DFT results

LDA predicts that CsKNa2C4 in Pmm2 has an E_mix (ref. KNaC2 and CsNaC2, both Pmmn) of 20.08 meV atom⁻¹.